Simulation summary

[PBEsol on rescaled r2SCAN geometries] IrAl (No. 221), suspended (110)-oriented film, 1.91 nm in thickness,, 9 atomic layers, 300 K, current along [001] (remark: not checked against measurements): width-normalized ballistic conductance = 12.0 G₀/nm, ballistic Landauer conductance per cross-sectional area G/A = 0.489 ×10¹⁵ S/m², ballistic conductance per unit area normalised by its bulk value = 1.43, conductivity relative to bulk at the same constant relaxation time = 1.21
[PBEsol on rescaled r2SCAN geometries] Ru (P63/mmc), free-standing 2.35 nm thick (0001) film, 11 atomic layers, 300 K, current along [11-20] (remark: not checked against measurements): width-normalized ballistic conductance = 45.9 G₀/nm, ballistic Landauer conductance per cross-sectional area G/A = 1.53 ×10¹⁵ S/m², ballistic conductance per unit area normalised by its bulk value = 1.04, conductivity relative to bulk at the same constant relaxation time = 0.931
[PBEsol + non-self-consistent spin-orbit coupling on rescaled r2SCAN geometries] W (Im-3m), free-standing 0.73 nm thick (111) film, 8 atomic layers, 300 K, current along [10-1] (remark: not checked against measurements; functionals differ widely on its moments): ballistic conductance per width G/W at -0.2 eV relative to the Fermi level = 4.17 G₀/nm, ballistic conductance per width G/W at -0.1 eV relative to the Fermi level = 4.18 G₀/nm, ballistic conductance per width G/W at +0.1 eV relative to the Fermi level = 5.48 G₀/nm, ballistic conductance per width G/W at +0.2 eV relative to the Fermi level = 4.18 G₀/nm
[PBEsol on rescaled r2SCAN geometries] ruthenium aluminide (No. 221), suspended (110)-oriented film, 1.05 nm in thickness,, 5 atomic layers, with 7.9 Cl atoms/nm² adsorbed in an ordered layer on the top face, 300 K, current along [1-10] (remark: not checked against measurements; functionals differ widely on its moments; the adsorbed atoms are so close that they probably repel and overlap): ballistic conductance per width G/W at -0.2 eV relative to the Fermi level = 11.7 G₀/nm, ballistic conductance per width G/W at -0.1 eV relative to the Fermi level = 11.7 G₀/nm, ballistic conductance per width G/W at +0.1 eV relative to the Fermi level = 8.38 G₀/nm, ballistic conductance per width G/W at +0.2 eV relative to the Fermi level = 6.49 G₀/nm
[PBEsol on rescaled r2SCAN geometries] copper dialuminide (No. 140), suspended (101)-oriented film, 1.87 nm in thickness,, 30 atomic layers, both faces Al-terminated and cut 0.34 Å above the next Cu layer, 300 K, current along [010] (remark: not checked against measurements): ballistic conductance per width G/W at -0.2 eV relative to the Fermi level = 14.7 G₀/nm, ballistic conductance per width G/W at -0.1 eV relative to the Fermi level = 15.5 G₀/nm, ballistic conductance per width G/W at +0.1 eV relative to the Fermi level = 14.0 G₀/nm, ballistic conductance per width G/W at +0.2 eV relative to the Fermi level = 15.2 G₀/nm
[PBEsol + non-self-consistent spin-orbit coupling on rescaled r2SCAN geometries] iridium (No. 225), suspended (100)-oriented film, 4.04 nm in thickness,, 21 atomic layers, 300 K, current along [001] (remark: not checked against measurements; a lower magnetic state may have been missed): ballistic conductance per width G/W at -0.2 eV relative to the Fermi level = 81.4 G₀/nm, ballistic conductance per width G/W at -0.1 eV relative to the Fermi level = 82.8 G₀/nm, ballistic conductance per width G/W at +0.1 eV relative to the Fermi level = 83.4 G₀/nm, ballistic conductance per width G/W at +0.2 eV relative to the Fermi level = 83.3 G₀/nm
[r2SCAN] rhodium (No. 225), suspended (100)-oriented film, 0.76 nm in thickness,, 4 atomic layers, with 6.9 Cl atoms/nm² adsorbed in an ordered layer on the top face, 300 K, current along [011] (remark: not checked against measurements): ballistic conductance per width G/W at -0.2 eV relative to the Fermi level = 16.3 G₀/nm, ballistic conductance per width G/W at -0.1 eV relative to the Fermi level = 14.8 G₀/nm, ballistic conductance per width G/W at +0.1 eV relative to the Fermi level = 12.2 G₀/nm, ballistic conductance per width G/W at +0.2 eV relative to the Fermi level = 10.8 G₀/nm
[r2SCAN on rescaled PBEsol geometries] CoAl (Pm-3m), free-standing 0.8 nm thick (110) film, 4 atomic layers, with 8.9 Cl atoms/nm² adsorbed in an ordered layer on the top face, 300 K, current along [001] (remark: not checked against measurements; the adsorbed atoms are so close that they probably repel and overlap): ballistic conductance per width G/W at -0.2 eV relative to the Fermi level = 9.51 G₀/nm, ballistic conductance per width G/W at -0.1 eV relative to the Fermi level = 9.41 G₀/nm, ballistic conductance per width G/W at +0.1 eV relative to the Fermi level = 7.16 G₀/nm, ballistic conductance per width G/W at +0.2 eV relative to the Fermi level = 6.45 G₀/nm
[RPBE on rescaled r2SCAN geometries] scandium trialuminide (No. 221), suspended (111)-oriented film, 0.94 nm in thickness,, 4 atomic layers, 300 K, current along [1-21] (remark: not checked against measurements): width-normalized ballistic conductance = 6.15 G₀/nm, ballistic Landauer conductance per cross-sectional area G/A = 0.499 ×10¹⁵ S/m², ballistic conductance per unit area normalised by its bulk value = 0.897, conductivity relative to bulk at the same constant relaxation time = 0.443
[PBEsol on rescaled r2SCAN geometries] copper (No. 225), suspended (111)-oriented film, 1.24 nm in thickness,, 6 atomic layers, with 9 F atoms/nm² adsorbed in an ordered layer on the top face, 300 K, current along [10-1] (remark: not checked against measurements): ballistic conductance per width G/W at -0.2 eV relative to the Fermi level = 12.4 G₀/nm, ballistic conductance per width G/W at -0.1 eV relative to the Fermi level = 13.2 G₀/nm, ballistic conductance per width G/W at +0.1 eV relative to the Fermi level = 14.1 G₀/nm, ballistic conductance per width G/W at +0.2 eV relative to the Fermi level = 14.4 G₀/nm
[PBEsol on rescaled r2SCAN geometries] WC (P-6m2), free-standing 1.85 nm thick (0001) film, 13 atomic layers, both faces W-terminated, 300 K, current along [1-100] (remark: not checked against measurements): ballistic conductance per width G/W at -0.2 eV relative to the Fermi level = 10.5 G₀/nm, ballistic conductance per width G/W at -0.1 eV relative to the Fermi level = 9.95 G₀/nm, ballistic conductance per width G/W at +0.1 eV relative to the Fermi level = 7.92 G₀/nm, ballistic conductance per width G/W at +0.2 eV relative to the Fermi level = 7.60 G₀/nm
[RPBE on rescaled r2SCAN geometries] molybdenum (No. 229), suspended (100)-oriented film, 0.63 nm in thickness,, 4 atomic layers, with 10.1 N atoms/nm² adsorbed in an ordered layer on the top face, 300 K, current along [001] (remark: not checked against measurements; functionals differ widely on its moments): ballistic conductance per width G/W at -0.2 eV relative to the Fermi level = 8.45 G₀/nm, ballistic conductance per width G/W at -0.1 eV relative to the Fermi level = 9.77 G₀/nm, ballistic conductance per width G/W at +0.1 eV relative to the Fermi level = 10.3 G₀/nm, ballistic conductance per width G/W at +0.2 eV relative to the Fermi level = 10.5 G₀/nm
[PBEsol] cobalt (No. 225), suspended (111)-oriented film, 1 nm in thickness,, 5 atomic layers, 300 K, current along [10-1] (remark: not checked against measurements; a lower magnetic state may have been missed): width-normalized ballistic conductance = 18.2 G₀/nm, ballistic Landauer conductance per cross-sectional area G/A = 1.41 ×10¹⁵ S/m², ballistic conductance per unit area normalised by its bulk value = 0.850, conductivity relative to bulk at the same constant relaxation time = 0.795, majority-spin ballistic conductance fraction G_maj/(G_maj + G_min) = 38 %
[RPBE on rescaled r2SCAN geometries] molybdenum disilicide (No. 139), suspended (001)-oriented film, 3.13 nm in thickness,, 24 atomic layers, both faces Si-terminated and cut 1.29 Å above the next Mo layer, 300 K, current along [010] (remark: not checked against measurements): ballistic conductance per width G/W at -0.2 eV relative to the Fermi level = 8.30 G₀/nm, ballistic conductance per width G/W at -0.1 eV relative to the Fermi level = 6.41 G₀/nm, ballistic conductance per width G/W at +0.1 eV relative to the Fermi level = 7.60 G₀/nm, ballistic conductance per width G/W at +0.2 eV relative to the Fermi level = 8.39 G₀/nm
[RPBE on rescaled r2SCAN geometries] PtAl (P213), free-standing 0.34 nm thick (110) film, 6 atomic layers, both faces Al-terminated and cut 0.65 Å above the next Al/Pt layer, 300 K, current along [1-10] (remark: not checked against measurements): width-normalized ballistic conductance = 2.31 G₀/nm, ballistic Landauer conductance per cross-sectional area G/A = 0.513 ×10¹⁵ S/m², ballistic conductance per unit area normalised by its bulk value = 2.27, conductivity relative to bulk at the same constant relaxation time = 1.86
[RPBE on rescaled r2SCAN geometries] Nb (Im-3m), free-standing 1.16 nm thick (100) film, 7 atomic layers, 300 K, current along [001] (remark: not checked against measurements): ballistic conductance per width G/W at -0.2 eV relative to the Fermi level = 18.5 G₀/nm, ballistic conductance per width G/W at -0.1 eV relative to the Fermi level = 19.4 G₀/nm, ballistic conductance per width G/W at +0.1 eV relative to the Fermi level = 15.0 G₀/nm, ballistic conductance per width G/W at +0.2 eV relative to the Fermi level = 15.2 G₀/nm
[r2SCAN] nickel monoaluminide (No. 221), suspended (111)-oriented film, 0.74 nm in thickness,, 9 atomic layers, both faces Al-terminated, with 7.1 N atoms/nm² adsorbed in an ordered layer on the top face, 300 K, current along [1-21] (remark: not checked against measurements): width-normalized ballistic conductance = 6.51 G₀/nm, ballistic Landauer conductance per cross-sectional area G/A = 0.678 ×10¹⁵ S/m², ballistic conductance per unit area normalised by its bulk value = 0.648, conductivity relative to bulk at the same constant relaxation time = 0.387, ballistic conductance relative to the clean film along the same crystal direction = 0.717
[RPBE on rescaled r2SCAN geometries] titanium disilicide (No. 70), suspended (111)-oriented film, 0.5 nm in thickness,, with a the shortest axis and c the longest, 8 atomic layers, both faces Si-terminated and cut 0.28 Å above the next Si layer, 300 K, current along [1-10] (remark: not checked against measurements; partly reconstructed from the ideal cut): ballistic conductance per width G/W at -0.2 eV relative to the Fermi level = 2.16 G₀/nm, ballistic conductance per width G/W at -0.1 eV relative to the Fermi level = 2.37 G₀/nm, ballistic conductance per width G/W at +0.1 eV relative to the Fermi level = 1.76 G₀/nm, ballistic conductance per width G/W at +0.2 eV relative to the Fermi level = 1.58 G₀/nm
[PBEsol on rescaled r2SCAN geometries] aluminum (No. 225), suspended (111)-oriented film, 1.15 nm in thickness,, 5 atomic layers, with 7.3 H atoms/nm² adsorbed in an ordered layer on the top face, 300 K, current along [10-1] (remark: not checked against measurements): ballistic conductance per width G/W at -0.2 eV relative to the Fermi level = 15.0 G₀/nm, ballistic conductance per width G/W at -0.1 eV relative to the Fermi level = 15.1 G₀/nm, ballistic conductance per width G/W at +0.1 eV relative to the Fermi level = 15.8 G₀/nm, ballistic conductance per width G/W at +0.2 eV relative to the Fermi level = 15.5 G₀/nm
[r2SCAN] titanium monosilicide (No. 62), suspended (010)-oriented film, 1.09 nm in thickness,, 6 atomic layers, 300 K, current along [001] (remark: not checked against measurements): ballistic conductance per width G/W at -0.2 eV relative to the Fermi level = 4.27 G₀/nm, ballistic conductance per width G/W at -0.1 eV relative to the Fermi level = 3.24 G₀/nm, ballistic conductance per width G/W at +0.1 eV relative to the Fermi level = 4.92 G₀/nm, ballistic conductance per width G/W at +0.2 eV relative to the Fermi level = 4.96 G₀/nm
[RPBE on rescaled PBEsol geometries] platinum (No. 225), suspended (110)-oriented film, 1.8 nm in thickness,, 13 atomic layers, 300 K, current along [001] (remark: not checked against measurements): width-normalized ballistic conductance = 37.6 G₀/nm, ballistic Landauer conductance per cross-sectional area G/A = 1.59 ×10¹⁵ S/m², ballistic conductance per unit area normalised by its bulk value = 0.771, conductivity relative to bulk at the same constant relaxation time = 0.589
[PBEsol on rescaled r2SCAN geometries] cobalt monosilicide (No. 198), suspended (100)-oriented film, 0.66 nm in thickness,, 12 atomic layers, both faces Co/Si-terminated and cut 0.87 Å above the next Co/Si layer, with 5.2 H atoms/nm² adsorbed in an ordered layer on the top face, 300 K, current along the less conductive in-plane <100> axis (remark: not checked against measurements): width-normalized ballistic conductance = 2.94 G₀/nm, ballistic Landauer conductance per cross-sectional area G/A = 0.346 ×10¹⁵ S/m², ballistic conductance per unit area normalised by its bulk value = 4.57, conductivity relative to bulk at the same constant relaxation time = 3.19, majority-spin ballistic conductance fraction G_maj/(G_maj + G_min) = 44 %
[RPBE on rescaled r2SCAN geometries] rhodium aluminide (No. 221), suspended (100)-oriented film, 1.94 nm in thickness,, 13 atomic layers, both faces Al-terminated, 300 K, current along [011] (remark: not checked against measurements): width-normalized ballistic conductance = 13.9 G₀/nm, ballistic Landauer conductance per cross-sectional area G/A = 0.550 ×10¹⁵ S/m², ballistic conductance per unit area normalised by its bulk value = 1.31, conductivity relative to bulk at the same constant relaxation time = 0.982, majority-spin ballistic conductance fraction G_maj/(G_maj + G_min) = 62 %
[RPBE on rescaled r2SCAN geometries] NbAs (I41md), free-standing 1.77 nm thick (001) film, 12 atomic layers, unlike faces with the top one Nb-terminated, with 8.3 O atoms/nm² adsorbed in an ordered layer on the top face, 300 K, current along the less conductive in-plane <100> axis (remark: not checked against measurements): width-normalized ballistic conductance = 5.04 G₀/nm, ballistic Landauer conductance per cross-sectional area G/A = 0.219 ×10¹⁵ S/m², ballistic conductance per unit area normalised by its bulk value = 4.10, conductivity relative to bulk at the same constant relaxation time = 3.54, ballistic conductance relative to the clean film along the same crystal direction = 0.849
[RPBE on rescaled r2SCAN geometries] nickel disilicide (No. 225), suspended (100)-oriented film, 0.72 nm in thickness,, 5 atomic layers, both faces Si-terminated, 300 K, current along [001] (remark: not checked against measurements): width-normalized ballistic conductance = 9.74 G₀/nm, ballistic Landauer conductance per cross-sectional area G/A = 1.03 ×10¹⁵ S/m², ballistic conductance per unit area normalised by its bulk value = 1.82, conductivity relative to bulk at the same constant relaxation time = 1.99
[RPBE on rescaled r2SCAN geometries] TaAs (I41md), free-standing 1.72 nm thick (100) film, 10 atomic layers, 300 K, current along [010] (remark: not checked against measurements; very sensitive to the Fermi level): ballistic conductance per width G/W at -0.2 eV relative to the Fermi level = 4.00 G₀/nm, ballistic conductance per width G/W at -0.1 eV relative to the Fermi level = 4.38 G₀/nm, ballistic conductance per width G/W at +0.1 eV relative to the Fermi level = 2.90 G₀/nm, ballistic conductance per width G/W at +0.2 eV relative to the Fermi level = 4.41 G₀/nm
[r2SCAN] tantalum nitride (No. 187), suspended (10-10)-oriented film, 0.51 nm in thickness,, 4 atomic layers, unlike faces with the top one Ta-terminated, 300 K, current along [0001] (remark: not checked against measurements; a lower magnetic state may have been missed): width-normalized ballistic conductance = 4.30 G₀/nm, ballistic Landauer conductance per cross-sectional area G/A = 0.654 ×10¹⁵ S/m², ballistic conductance per unit area normalised by its bulk value = 27.7, conductivity relative to bulk at the same constant relaxation time = 37.4
[RPBE on rescaled r2SCAN geometries] molybdenum phosphide (No. 187), suspended (0001)-oriented film, 2.39 nm in thickness,, 15 atomic layers, both faces Mo-terminated, 300 K, current along [11-20] (remark: not checked against measurements): ballistic conductance per width G/W at -0.2 eV relative to the Fermi level = 18.6 G₀/nm, ballistic conductance per width G/W at -0.1 eV relative to the Fermi level = 19.0 G₀/nm, ballistic conductance per width G/W at +0.1 eV relative to the Fermi level = 17.4 G₀/nm, ballistic conductance per width G/W at +0.2 eV relative to the Fermi level = 16.7 G₀/nm
[r2SCAN] tungsten disilicide (No. 139), suspended (101)-oriented film, 2.97 nm in thickness,, 30 atomic layers, both faces Si-terminated and cut 0.99 Å above the next W layer, 300 K, current along [010] (remark: not checked against measurements): width-normalized ballistic conductance = 10.3 G₀/nm, ballistic Landauer conductance per cross-sectional area G/A = 0.269 ×10¹⁵ S/m², ballistic conductance per unit area normalised by its bulk value = 2.09, conductivity relative to bulk at the same constant relaxation time = 1.30